DFT results

[harmonic transition-state theory on r²SCAN+rVV10//rev-vdW-DF2] *NH3 → *NH2 + *H on C2H5*-precovered Ru(10-15), 5.9 C2H5* nm⁻², 1.35 nm² cell (remark: the same calculation in rev-vdW-DF2 missed its lab check on clean surfaces' barriers; the layer has a lower arrangement that the search missed; the layer rearranges into a higher form than its reference, and a lower one may exist; the search may have missed a lower arrangement of the layer): log10 of the forward rate constant in s⁻¹ (200 °C) = 5.2, log10 of the forward rate constant in s⁻¹ (300 °C) = 6.5, log10 of the forward rate constant in s⁻¹ (400 °C) = 7.5
[ωB97M-V//ωB97X-D3(BJ)] the reactant complex of the gas-phase reaction Hf(N(CH3)2)4 + SiH(NH2)3 → HfH(N(CH3)2)3 + Si(NH2)3(N(CH3)2), singlet; second reactant: a molecular model of a hydride on nitride; surface modeled: silicon nitride (remark: not checked against measurements): enthalpy at 298 K relative to the separated reactants = -97.2 kJ/mol
[r²SCAN+rVV10] WOF4/α-cristobalite SiO2(101), single-silanol density 4.9 nm⁻², coverage 0.61 per nm², intact (remark: this method missed its lab check): adsorption energy (negative if bound) = -1.10 eV
[PBE0-D3(BJ)/SMD//B3LYP-D4] aqueous-phase reaction of HF, aided by H3O⁺, with the silicon nitride model compound Si(NH2)3-NHSi(OH)3 to break the Si–N bond, 3 further explicit waters, etchant at 1 mol/L, its parts already together, associative path (remark: this method missed its lab check; probably overstates the barrier, as another protonated group would leave first; another path, with a much lower barrier, may be taken instead; ωB97M-V's Si-N barriers are far below those from measured etch rates): Gibbs energy barrier at 25 °C (largest rise from the reactants or any minimum reached first) = 67.7 kJ/mol, log10 of the Eyring rate per bond in s⁻¹ (25 °C, 1 mol/L of preassociated etchant) = 0.9